Compound; Symmetry; Theory; Result
tetragonal PtRhMo; I4mm, tetragonal; r2SCAN; "minimum molybdenum–rhodium bond distance d_min 2.66 Å; nearest-neighbour Pt–Pt distance 2.74 Å"
tetragonal AuRhZrSc; P4mm, tetragonal; r2SCAN; "minimum scandium–rhodium bond distance d_min 2.78 Å; minimum zirconium–rhodium bond distance d_min 2.85 Å; minimum scandium–gold bond distance d_min 2.91 Å"
Cs2TlRuI6; R-3; r2SCAN+rVV10; "minimum ruthenium–iodine bond distance d_min 2.72 Å; minimum thallium–iodine bond distance d_min 3.24 Å; minimum cesium–iodine bond distance d_min 4.01 Å"
monoclinic Ni₃Ba₄C₅; C2/m, monoclinic; r2SCAN; "nearest-neighbour C–C distance 1.29 Å; minimum nickel–carbon bond distance d_min 1.81 Å; minimum barium–carbon bond distance d_min 2.85 Å"
orthorhombic RuMo₃V₄; Pmmm, orthorhombic; r2SCAN; "minimum vanadium–molybdenum bond distance d_min 2.61 Å; minimum vanadium–ruthenium bond distance d_min 2.62 Å"
Sc4TiAl; Cmmm; r2SCAN; "minimum scandium–aluminum bond distance d_min 3.02 Å; minimum scandium–titanium bond distance d_min 3.02 Å"
CaZn9Al2; I41/amd; r2SCAN; "nearest-neighbour Zn–Zn distance 2.56 Å; minimum zinc–aluminum bond distance d_min 2.61 Å; minimum calcium–zinc bond distance d_min 3.27 Å"
MgPd2Ga8; C2/m; r2SCAN; "minimum palladium–gallium bond distance d_min 2.51 Å; nearest-neighbour Ga–Ga distance 2.56 Å; minimum magnesium–palladium bond distance d_min 2.69 Å"
triclinic C₁₃H₁₀O₃S₄; P1̄, triclinic; r2SCAN+rVV10; "minimum carbon–hydrogen bond distance d_min 1.08 Å; minimum carbon–oxygen bond distance d_min 1.21 Å; nearest-neighbour C–C distance 1.34 Å; minimum carbon–sulfur bond distance d_min 1.70 Å"
cubic ZnAuPdSc; F4̄3m, cubic; r2SCAN; "minimum palladium–zinc bond distance d_min 2.78 Å; minimum scandium–gold bond distance d_min 2.78 Å; minimum scandium–palladium bond distance d_min 2.78 Å"
monoclinic Ti₄PTe₅; C2/m, monoclinic; r2SCAN; "minimum titanium–phosphorus bond distance d_min 2.40 Å; minimum titanium–tellurium bond distance d_min 2.74 Å"
orthorhombic Al₂PtPd₂; Cmc2₁, orthorhombic; r2SCAN; "minimum palladium–aluminum bond distance d_min 2.51 Å; minimum platinum–aluminum bond distance d_min 2.57 Å"
monoclinic MoPbP₂O₈; C2/c, monoclinic; r2SCAN+U; "minimum phosphorus–oxygen bond distance d_min 1.51 Å; minimum molybdenum–oxygen bond distance d_min 1.85 Å; minimum lead–oxygen bond distance d_min 2.39 Å"
rhombohedral PuY₃K₃S₈; R3̄m, rhombohedral; r2SCAN+rVV10; "minimum plutonium–sulfur bond distance d_min 2.70 Å; minimum yttrium–sulfur bond distance d_min 2.75 Å; minimum potassium–sulfur bond distance d_min 3.18 Å"
orthorhombic Ga₄PdNiY₂; Amm2, orthorhombic; r2SCAN; "nearest-neighbour Ga–Ga distance 2.50 Å; minimum nickel–gallium bond distance d_min 2.52 Å; minimum palladium–gallium bond distance d_min 2.61 Å; minimum yttrium–nickel bond distance d_min 2.87 Å; minimum yttrium–palladium bond distance d_min 2.89 Å"
monoclinic DyCe₂K₃Se₆; C2/m, monoclinic; r2SCAN+rVV10; "minimum dysprosium–selenium bond distance d_min 2.89 Å; minimum cerium–selenium bond distance d_min 2.98 Å; minimum potassium–selenium bond distance d_min 3.28 Å"
trigonal NpZnBr₆; P3̄1m, trigonal; r2SCAN+rVV10; "minimum zinc–bromine bond distance d_min 2.63 Å; minimum neptunium–bromine bond distance d_min 2.76 Å"
ErY3S6; R-3; r2SCAN+rVV10; "minimum erbium–sulfur bond distance d_min 2.64 Å; minimum yttrium–sulfur bond distance d_min 2.70 Å"
LaAuS2; Pc; r2SCAN+rVV10; "minimum gold–sulfur bond distance d_min 2.29 Å; minimum lanthanum–sulfur bond distance d_min 2.84 Å"
trigonal UPtSrO₆; P3̄1c, trigonal; r2SCAN; "minimum platinum–oxygen bond distance d_min 2.02 Å; minimum uranium–oxygen bond distance d_min 2.10 Å; minimum strontium–oxygen bond distance d_min 2.52 Å"
monoclinic K₂PuO₆; C2/m, monoclinic; r2SCAN; "nearest-neighbour O–O distance 1.33 Å; minimum plutonium–oxygen bond distance d_min 1.85 Å; minimum potassium–oxygen bond distance d_min 2.71 Å"
orthorhombic MgCa₃O₄; Pmmm, orthorhombic; r2SCAN; "minimum magnesium–oxygen bond distance d_min 2.23 Å; minimum calcium–oxygen bond distance d_min 2.29 Å"
monoclinic NpBi₂Na₃Te₆; C2/m, monoclinic; r2SCAN+rVV10; "minimum bismuth–tellurium bond distance d_min 3.14 Å; minimum neptunium–tellurium bond distance d_min 3.17 Å; minimum sodium–tellurium bond distance d_min 3.19 Å"
orthorhombic ZnAg₂Cu; Imm2, orthorhombic; r2SCAN; "minimum copper–zinc bond distance d_min 2.48 Å; minimum copper–silver bond distance d_min 2.69 Å; minimum silver–zinc bond distance d_min 2.70 Å"